We ran B2GP-PLYP-D3(BJ)//ωB97X-D3(BJ) on the dissociation of MnO(OH)$_2$ into Mn(OH)$_2$ and O in the gas phase (remark: not checked against measurements; the double hybrid and the other functionals disagree; spin-contaminated) and found that its bond dissociation energy at 0 K is 2.18 eV.
We ran r2SCAN-D4//ωB97X-D3(BJ) on the dissociation of SiH$_2$(OH)$_2$ into SiH(OH)$_2$ and H in the gas phase (remark: not checked against measurements) and found that its bond dissociation energy at 0 K is 3.80 eV.
We ran ωB97M-V//ωB97X-D3(BJ) on the gas-phase dissociation GeEtCl2 → GeEtCl + Cl (remark: not checked against measurements) and found that its bond dissociation energy at 0 K is 2.65 eV.
We ran PBE0-D3(BJ)//ωB97X-D3(BJ) on the dissociation of BFCl into BCl and F in the gas phase (remark: not checked against measurements) and found that its bond dissociation energy at 0 K is 5.58 eV.
When the dissociation of SiCl(NH$_2$) into Si(NH$_2$) and Cl in the gas phase is calculated with B2GP-PLYP-D3(BJ)//ωB97X-D3(BJ) (remark: not checked against measurements), the bond dissociation energy at 0 K is 4.45 eV.
We ran r2SCAN-D4//ωB97X-D3(BJ) on the gas-phase dissociation MoCl3(NEt2) → MoCl3 + NEt2 (remark: not checked against measurements) and found that its bond dissociation energy at 0 K is 2.89 eV.
When the gas-phase dissociation BMe2(OH2) → BMe2 + H2O is calculated with r2SCAN-D4//ωB97X-D3(BJ) (remark: not checked against measurements), the bond dissociation energy at 0 K is 0.23 eV.
We ran r2SCAN-D4//ωB97X-D3(BJ) on the gas-phase dissociation BMe3(PH3) → BMe2(PH3) + CH3 (remark: not checked against measurements) and found that its bond dissociation energy at 0 K is 3.15 eV.
We ran B2GP-PLYP-D3(BJ)//ωB97X-D3(BJ) on the gas-phase dissociation SiF(NH2)2 → Si(NH2)2 + F (remark: not checked against measurements) and found that its bond dissociation energy at 0 K is 4.56 eV.
We ran ωB97M-V//ωB97X-D3(BJ) on the gas-phase dissociation HfMe(OMe) → Hf(OMe) + CH3 (remark: not checked against measurements) and found that its bond dissociation energy at 0 K is 2.93 eV.
When the dissociation of SnHI$_2$ into SnHI and I in the gas phase is calculated with PBE0-D3(BJ)//ωB97X-D3(BJ) (remark: not checked against measurements), the bond dissociation energy at 0 K is 1.50 eV.
We ran ωB97M-V//ωB97X-D3(BJ) on the gas-phase dissociation InMeBr2 → InMeBr + Br (remark: not checked against measurements) and found that its bond dissociation energy at 0 K is 3.38 eV.
We ran ωB97M-V//ωB97X-D3(BJ) on the gas-phase dissociation SnH(NMe2) → SnH + NMe2 (remark: not checked against measurements) and found that its bond dissociation energy at 0 K is 2.64 eV.
We ran B2GP-PLYP-D3(BJ)//ωB97X-D3(BJ) on the gas-phase dissociation Ir(hfac)(cod) → Ir(hfac) + cod (cod: 1,5-cyclooctadiene, hfac: hexafluoroacetylacetonato) (remark: not checked against measurements) and found that its bond dissociation energy at 0 K is 5.51 eV.
When the gas-phase dissociation InHF2 → InF2 + H is calculated with CCSD(T)//ωB97X-D3(BJ) (remark: not checked against measurements), the bond dissociation energy at 0 K is 2.95 eV.
When the gas-phase dissociation SnMe3(NSi2H6) → SnMe2(NSi2H6) + CH3 is calculated with ωB97M-V//ωB97X-D3(BJ) (remark: not checked against measurements), the bond dissociation energy at 0 K is 2.97 eV.